Formula, System, Functional, Remark, Result
"TMS-functionalized SiO2(101) (α-cristobalite, 2.4 OTMS and 2.4 OH per nm²)", "band of the Si-O stretch of OH bonded to Si (mixed with the motion of the slab's own bonds; 4 modes per cell), 1.6 nm² per periodic cell", r²SCAN+rVV10, one of several forms of this termination, mean length of the stretching bonds 1.623 Å; Cartesian force constant between the bond's two atoms (along the bond) 27.6 eV/Å²; share of the named motion in the band 60 %
otherwise H-passivated Si(001)-(2×1) surface, "band of the Ge-C stretch of CH3 bonded to Ge (mixed with the motion of the slab's own bonds; one mode per cell) at the reacting site after the step SiH3CH3(g) → SiH3* + CH3* (at the two atoms of one dimer (bare Ge and bare Ge)), 2.4 nm² per periodic cell", r²SCAN+rVV10, the product may have lower forms, mean length of the stretching bonds 1.969 Å; Cartesian force constant between the bond's two atoms (along the bond) 11.5 eV/Å²